{"compound": "SiC", "space_group": "F-43m, #216", "system": "B substituting for C at an extrinsic stacking fault (ESF) on (111), q = -1", "method": "r²SCAN", "remark": "not checked against measurements", "dopant segregation energy at the site closest to the fault plane, taken from the side of the polar fault with the lower dopant energy, negative values meaning segregation is favored [eV]": 0.084, "minimum segregation energy over sites near the planar fault, for the side of the polar fault on which the defect has the lower energy, negative if bound to the fault [eV]": -0.036}
{"compound": "Ru", "space_group": "Fm-3m", "system": "interstitial N at the coherent twin boundary on (111)", "method": "r²SCAN", "remark": "not checked against measurements", "segregation energy at the lowest-energy site in the fault (negative = bound) [eV]": 0.888, "segregation energy at the lowest-energy site near the fault (negative = bound) [eV]": 0.053}
{"compound": "GaN", "space_group": "P63mc", "system": "Bi on N's site at the I2 stacking fault on (0001), charge 0", "method": "PBEsol on r2SCAN geometries", "remark": "not checked against measurements", "segregation energy at the site closest to the fault plane (negative = bound) [eV]": -0.100}
{"compound": "Cu", "space_group": "Fm-3m, #225", "system": "Cu vacancy at the unstable stacking fault for 1/6[11-2](111) slip", "method": "RPBE on r2SCAN geometries", "remark": "not checked against measurements", "segregation energy at the site closest to the fault plane (negative = bound) [eV]": -0.052}